DFT results

* rhombohedral MgHg3S2Se2 in R3m, biaxial ε∥ = -2%, (0001) plane: r²SCAN strain normal to the (0001) plane 1.876 %
* rhombohedral ordered Al0.5Ga1.5O3 in R3, biaxial ε∥ = +2%, (0001) plane: r²SCAN strain normal to the (0001) plane -1.321 %
* GeSi4C2 in R3m, +1.5% biaxial strain in the (0001) plane: r²SCAN strain normal to the (0001) plane -0.725 %
* rhombohedral Ni3ZnO7 in R-3, biaxial ε∥ = -1%, (0001) plane: HSE strain normal to the (0001) plane 1.004 %
* trigonal Fe2In3 in P-3m1, biaxial ε∥ = +2%, (0001) plane: GGA-PBEsol strain normal to the (0001) plane -0.682 %
* rhombohedral InAl4P4Sb in R3m, biaxial ε∥ = +1%, (0001) plane: HSE strain normal to the (0001) plane -0.508 %
* trigonal NbCr3Al2C2 in P3m1, biaxial ε∥ = -2%, (0001) plane: r²SCAN strain normal to the (0001) plane 1.347 %
* As8Te3 in R-3m, -4.5% biaxial strain in the (0001) plane: r²SCAN+D3(BJ) strain normal to the (0001) plane 7.880 %
* trigonal Mn2Ga2Si in P-3m1, biaxial ε∥ = -3%, (0001) plane: GGA-PBEsol strain normal to the (0001) plane 1.201 %
* rhombohedral SnGe3Si10 in R3m, biaxial ε∥ = +1%, (0001) plane: r²SCAN strain normal to the (0001) plane -0.388 %
* trigonal CrV2MoN4 in P-3m1, biaxial ε∥ = +2%, (0001) plane: r²SCAN strain normal to the (0001) plane -0.819 %
* rhombohedral Ca2AuO2Cl in R-3m, biaxial ε∥ = +1%, (0001) plane: HSE strain normal to the (0001) plane -0.622 %